Calculated properties

r²SCAN+rVV10 run on OH/H-terminated Si(100)-(2×1) (one of each per dimer, all OH on the same side of the dimer row), band of the rock of CH3 bonded to Si (mixed with the antisymmetric Si-C stretch of CH3 bonded to Si; the 3rd highest in wavenumber of 3 such; 3 modes per cell) at the reacting site after the step O-H* + SiMe3(NMe2) → O-SiMe3* + HNMe2, 1.2 nm² cell (remark: the product may have lower forms) finished: minimum harmonic wavenumber among the band's modes = 664 cm^-1, maximum harmonic wavenumber among the band's modes = 688 cm^-1
RPBE ΔSCF on r²SCAN+rVV10 geometries run on bare TiSi2 (001) substrate (C54 phase), Cl atom (bonded to Ti of the surface; one of 2 alike) of reacted Cl2 (split into 2 × Cl (on Ti)), coverage 0.64 per nm² (remark: its lab check passed, but had no case like this; the thin slab distorts; the surface is metastable, as it has a lower form; other products may be lower) finished: BE(Cl 2p3/2) relative to the Fermi edge with single-line experimental calibration = 198.08 eV
r²SCAN on r²SCAN+rVV10 geometries run on GeS2 (amorphous), reaction S-S + HF → S-F + H-S of one molecule with one S-S bond, at one 2.05 Å bond picked for a low transition state and as typical, with the attacked S bonded to 1 S and 1 Ge, and the leaving S to 1 S and 1 Ge at an angle of 100° to the bond (remark: the same calculation in r2SCAN+rVV10 missed its lab check on reaction energies; a learned potential made the glass) finished: E(product) − E(empty glass) − E(free molecule) = 1.37 eV
r²SCAN run on the Σ7 (321)[-111] symmetric tilt grain boundary in diamond-cubic C (remark: not checked against measurements) finished: interfacial energy of the grain boundary = 4.156 J m⁻², excess volume per unit area = 0.10 Å
DD-r²SCAN run on HfZrO4 (space group Pc), W on Hf's site, net spin 2 μB at charge -2 and 1 μB at charge -3 (remark: one charge is never the lowest (negative U); from an extrapolated curve; such values missed their lab check) finished: ΔE_rel at q = -3, initial geometry q = -2 = 1.43 eV, electron–phonon coupling strength (Huang–Rhys factor) in charge state -3, from the geometry of charge state -2 = 69
r²SCAN run on one H sitting in an O vacancy of amorphous In-Ga oxide having In:Ga = 1:2, charge -1, with H bonded to Ga at 1.68 Å, Ga at 1.72 Å, and 2.47 Å from the nearest O (remark: a learned potential made the glass; this method's wavenumbers just missed their lab check) finished: highest H vibrational frequency in the harmonic approximation = 1724 cm^-1, Bader atomic charge of H = -0.47 e
r²SCAN run on oxygen vacancy near the a-HfO2/a-InGa3Zn2O8 interface, 2.5 Å into the amorphous InGa3Zn2O8 from interface 1, total charge +1, reaction: H in the O vacancy → the vacancy + H on a nearby anion (remark: one path at one site in one model; not checked against measurements) finished: forward activation energy = 0.75 eV, E_TS − E_FS = 0.72 eV, energy difference between final and initial states, E_f − E_i = 0.03 eV
r²SCAN+rVV10 run on hydrogenated amorphous silicon-carbon alloy (a-SiC:H) with 42 at.% H (model composition Si40C44H60), reaction Si-H + NH3 → Si-NH2 + H2 of one molecule with one Si-H bond, at one 1.49 Å bond picked for a low transition state, with the attacked Si bonded to 1 H and 3 C, and the leaving H to 1 Si (remark: barely checked against measurements; the glass is a bond-switching model; probably about 0.2 eV too low, to judge by coupled cluster on molecules; the highest of 2 saddles) finished: saddle-point energy (isolated molecule + pristine glass taken as zero) = 1.03 eV, barrier height from the molecule's lowest-energy configuration adjacent to the bond = 1.40 eV
r²SCAN+rVV10 run on a-InGaZnO4 slab with 6.9 surface OH per nm², reaction O-H* + Hf(NMe2)4 → O-Hf(NMe2)3* + HNMe2 (Hf(NMe2)4 = tetrakis(dimethylamido)hafnium) at a full inhibitor layer of (dimethylamino)trimethylsilane (bound by SiMe3(NMe2) + H* → SiC3H9* + C2H7N; 3.4 per nm²), 1.16 nm² cell (remark: a surface atom is drawn up, over an unknown barrier; an unconfirmed saddle; one patch of a glass that a learned potential made; the slab has a lower form) finished: H–N distance of the forming or breaking bond in the activated complex = 1.33 Å, Hf–O distance of the forming or breaking bond in the activated complex = 2.40 Å, O–H distance of the forming or breaking bond in the activated complex = 1.22 Å, Hf–N distance of the forming or breaking bond in the activated complex = 2.23 Å
CCSD(T) with measured sublimation enthalpies and rev-vdW-DF2's formation energy of the solid run on reaction TiBr4(g) + 13 AlH(CH3)2(g) → Al3Ti(s) + 6 Al(CH3)3(g) + 4 Al(CH3)2Br(g) + 13/2 H2(g) finished: change in enthalpy on reaction, ΔH, at 298 K = -7.81 eV
RPBE run on regular Si-O bond near the interface of SiO2 on the polar faces of GaN, 1.3 Å into the amorphous SiO2 from interface 1, the Ga face, (0001), of GaN against SiO2, total charge 0, reaction: Si-O + HF → Si-F + H-O (remark: one path at one site in one model; not checked against measurements) finished: forward activation energy = 2.00 eV, E_TS − E_FS = 2.19 eV, energy difference between final and initial states, E_f − E_i = -0.18 eV
HSE06+rVV10 on r²SCAN+rVV10 geometries run on single V atom on freestanding monolayer h-BN with one B vacancy, where it lands, in a periodic sheet of 71 atoms finished: E_HOMO vs. vacuum level on the side with the atom = -5.21 eV, lowest unoccupied level relative to vacuum on the atom side = -2.37 eV
r²SCAN run on amorphous In-Ga-Zn oxide (In:Ga:Zn = 4:2:3), O atom (neighbours Zn at 2.01 Å (which has 5 O), In at 2.11 Å (5 O), In at 2.12 Å (5 O), Ga at 2.15 Å (5 O); 2.77 Å from the defect) at an O vacancy (charge +2; the missing O was bonded to 2 In and 1 Ga; nearest metals In at 2.3 Å, In at 2.3 Å, Ga at 2.4 Å, Zn at 2.6 Å and Zn at 3.4 Å) (remark: such values missed their lab check; a learned potential made the glass; the sign means little, as η is near 1) finished: ¹⁷O quadrupole coupling C_Q (eQV_zz/h) = -2.70 MHz, EFG asymmetry parameter η = 0.84
HSE06 run on interstitial H in amorphous In-Zn oxide (In:Zn = 2:1), 168-atom sample no. 3 (remark: a learned potential made the glass; not checked against measurements; the RPA puts such levels lower in energy) finished: depth of the (+1/-1) level below the conduction band edge with each charge state at its most stable site and only the hydride counted at -1 = -1.41 eV, (+1/-1) charge transition level below the conduction band minimum, between the most stable site of each charge state = -0.83 eV
rev-vdW-DF2//r²SCAN+rVV10 run on a-MoO3 surface (4.1 OH nm⁻²) representing the native oxide of molybdenum, reaction O-H* + Hf(NMe2)4 → O-Hf(NMe2)3* + HNMe2 (Hf(NMe2)4 = tetrakis(dimethylamido)hafnium) at a full inhibitor layer of aniline (bound by aniline + OH* → C6H6N* + H2O; 2.7 per nm²), 1.46 nm² cell (remark: not checked against measurements; a structure isn't fully relaxed; one patch of a glass that a learned potential made) finished: reaction energy to the fully separated products, referenced to the separated reactants = -1.70 eV
PBEsol with a finer k-mesh on r²SCAN+rVV10 geometries run on a shorted capacitor of wurtzite Al0.67Sc0.33N (0001) between Pt(111) electrodes, 8 cation planes thick, ordered alloy with zigzag chains of the rarer cation, fcc Pt strained to fit the film, abrupt single-domain model, with Si in place of all the outermost cations at its top interface (remark: not checked against measurements; an electrode reconstructed) finished: ΔE (P_up state minus P_down state) = 0.55 J m⁻²
r²SCAN run on Cu (space group Fm-3m, No. 225), Ir(Cu) center finished: ΔV_rel, 216-site supercell = 3.9 Å3, distance from the point-defect atom to the closest copper atom = 2.56 Å, net atomic charge of the Ir defect atom from Bader analysis = -0.68 e
optB88-vdW//rev-vdW-DF2 run on SiCl2F* → SiClF* + Cl* step on the Si-terminated PtSi(011) slab (axes b < a < c) (remark: the same calculation in rev-vdW-DF2 missed its lab check) finished: activation energy from the adsorbed reactant = 0.38 eV
ωB97M-V//ωB97X-D3(BJ) run on gaseous c-C4H2F4, name: 3,3,4,4-tetrafluorocyclobutene finished: ΔE for cation relaxation from the neutral equilibrium structure to a rearranged structure = -1.36 eV
BEEF-vdW + harmonic transition-state theory on rescaled rev-vdW-DF2 geometries and vibrations run on outward diffusion of H at the Rh(111) surface, 1.8 H atoms/nm², from its most stable site up to 2.15 Å deep to that on the surface, no tunneling finished: decadic logarithm of the 200 °C rate coefficient in s⁻¹ = 12.4, decadic logarithm of the 300 °C rate coefficient in s⁻¹ = 12.5, decadic logarithm of the 400 °C rate coefficient in s⁻¹ = 12.6
RPBE run on Mo vacancy on Si-terminated A15 Mo3Si(111), ideal cut, lowest-energy termination (remark: the same calculation in r2SCAN missed its lab check on pure metals' adatoms; this ideal face wouldn't be stable in equilibrium) finished: hopping barrier = 2.30 eV, Q (E_f + E_m) for the stoichiometric crystal at 300 °C = 2.52 eV
ωB97M-V/SMD//B3LYP-D4 run on hydrolysis of the In–P bond in the InP cluster model In(OH)2(H2O)-PH2 by H2O in aqueous solution, 3 further explicit waters, in pure water, hydrolysis (remark: this method missed its lab check; the change with temperature is unreliable; rough, as its top isn't a saddle; the metal has fewer neighbors than in many solids, so may react far more easily than its film; the metal may hold too few waters; ωB97M-V's barriers on metals are below measured ones) finished: activation free energy at 80 °C (largest rise from the reactants or any earlier minimum) = 106.7 kJ mol⁻¹, base-10 logarithm of the per-bond Eyring rate (s⁻¹) in neat water at 80 °C = -2.9, activation free energy at 160 °C (largest rise from the reactants or any earlier minimum) = 118.9 kJ mol⁻¹, base-10 logarithm of the per-bond Eyring rate (s⁻¹) in neat water at 160 °C = -1.4
RPBE//r²SCAN+rVV10 run on fluorine-passivated α-Al2O3(0001) with 15.3 fluorine atoms per nm², ligand transfer F* + AlCl(CH3)2 → Cl* + AlF(CH3)2, which hands Cl to a top Al atom (originally bonded to 3 O and 3 F; already with 1 Cl in place of as many F), 1.37 nm² cell (remark: r2SCAN+rVV10 missed its lab check on barriers; a lower path may exist; a surface atom is also pulled from its site; the product has a lower form) finished: overall barrier including desorption (largest rise from any state to a later one) = 2.05 eV
rev-vdW-DF2 run on Al(C2H5)3I adsorbed on Al/Sc-terminated Al3Sc(111) finished: net charge of the adsorbed species by Bader analysis = -0.78 e, ΔΦ (after minus before adsorption) at one adsorbate per 1.16 nm² = 0.02 eV, top harmonic vibrational frequency of the adsorbed species = 2981 cm^-1